Calculated properties

Crystal  Case  Theory  Bond-breaking V···Cl distance [Å]  V–Cl Mayer BO (bond being broken)  Bond-breaking H···N distance [Å]  H–N Mayer BO (bond being broken)  Incipient V–N bond distance [Å]  Mayer bond order of the developing vanadium–nitrogen bond
the transition state of the gas-phase protolysis VOCl3 + (CH3)2NNH2 → VO(CH3N(CH3)NH)Cl2 + HCl  singlet path  ωB97X-D3(BJ)  3.15  0.18  1.15  0.57  1.99  1.17